formula & space group & case & theory & remark & result \\
\hline
Sr$_4$Ti$_3$O$_{10}$ & I4/mmm, #139 & mobile electrons & HSE06 + SOC & - & Seebeck coefficient at 600 K and a carrier concentration of 1e+18 cm⁻³ -594 uV/K; Seebeck coefficient at 600 K and a carrier concentration of 1e+19 cm⁻³ -396 uV/K; Seebeck coefficient at 600 K and a carrier concentration of 1e+20 cm⁻³ -201 uV/K; Seebeck coefficient at 600 K and a carrier concentration of 1e+21 cm⁻³ -58 uV/K \\
Th2N2Te & I4/mmm & - & DFT-r2SCAN & - & average on-site force constant of Th 256 N/m; average on-site force constant of N 189 N/m; average on-site force constant of Te 53 N/m \\
Ga$_2$Ge$_2$O$_7$ & P2$_1$/c, #14 & hole carriers & r2SCAN + SOC & - & maximum PF/τ at room temperature 28 ×10¹⁰ W/(m K² s); maximum PF/τ at 600 K 32 ×10¹⁰ W/(m K² s); maximum PF/τ at 900 K 31 ×10¹⁰ W/(m K² s) \\
La4N2S3 & Pnnm & - & HSE06 + SOC & - & Seebeck coefficient S of the undoped material at 900 K -282 uV/K \\
Ag3AsSe4 & Pmn21 & - & r2SCAN+rVV10 & without LO-TO splitting & top zone-centre optical mode 279 cm^-1 \\
KP & P2$_1$2$_1$2$_1$, #19 & hole carriers & HSE06 + SOC & - & Seebeck coefficient at 900 K and a carrier concentration of 1e+18 cm⁻³ 744 uV/K; Seebeck coefficient at 900 K and a carrier concentration of 1e+19 cm⁻³ 546 uV/K; Seebeck coefficient at 900 K and a carrier concentration of 1e+20 cm⁻³ 351 uV/K; Seebeck coefficient at 900 K and a carrier concentration of 1e+21 cm⁻³ 180 uV/K \\
Sb$_2$TeS$_2$ & R3m, #160 & mobile electrons & r2SCAN + SOC & The undoped crystal's own electrons and holes change the coefficient by 10 μV/K or more up to 10¹⁸ per cm³ at 600 K and up to 10¹⁹ at 900 K, and the second set's often at heavier doping and lower temperature too. Those values, of which some even have their sign reversed, hang on the gap, and on giving electrons and holes the same relaxation time. r2SCAN usually makes a gap too narrow. HSE06 gives these bands a gap of 0.70 eV & maximum PF/τ at room temperature 7.2 ×10¹⁰ W/(m K² s); maximum PF/τ at 600 K 27 ×10¹⁰ W/(m K² s); maximum PF/τ at 900 K 49 ×10¹⁰ W/(m K² s) \\
Sc$_2$O$_2$S & P6$_3$/mmc, #194 & mobile electrons & HSE06 + SOC & - & Seebeck coefficient at room temperature and a carrier concentration of 1e+18 cm⁻³ -518 uV/K; Seebeck coefficient at room temperature and a carrier concentration of 1e+19 cm⁻³ -322 uV/K; Seebeck coefficient at room temperature and a carrier concentration of 1e+20 cm⁻³ -141 uV/K; Seebeck coefficient at room temperature and a carrier concentration of 1e+21 cm⁻³ -36 uV/K \\
Ca5Ga2Sb6 & Pbam & holes & HSE06 + SOC & - & Seebeck coefficient at 600 K and a carrier concentration of 1e+18 cm⁻³ -2 uV/K; Seebeck coefficient at 600 K and a carrier concentration of 1e+19 cm⁻³ 267 uV/K; Seebeck coefficient at 600 K and a carrier concentration of 1e+20 cm⁻³ 182 uV/K; Seebeck coefficient at 600 K and a carrier concentration of 1e+21 cm⁻³ 19 uV/K \\
InNbF$_5$ & Imma, #74 & - & r2SCAN+rVV10 & - & E$_{hull}$ 88 meV atom⁻¹; cohesive energy 4.81 eV atom⁻¹; volumetric mass density 4.01 g/cm^3 \\
LaO(NO$_3$) & Pcca, #54 & - & r2SCAN+rVV10 & - & formation energy -1.89 eV atom⁻¹ \\
KCaF$_3$ & Pnma, #62 & hole carriers & r2SCAN + SOC & The holes are so heavy that they may hop rather than move in bands, which the calculation assumes & Seebeck coefficient at room temperature and a carrier concentration of 1e+18 cm⁻³ 876 uV/K; Seebeck coefficient at room temperature and a carrier concentration of 1e+19 cm⁻³ 677 uV/K; Seebeck coefficient at room temperature and a carrier concentration of 1e+20 cm⁻³ 479 uV/K; Seebeck coefficient at room temperature and a carrier concentration of 1e+21 cm⁻³ 281 uV/K \\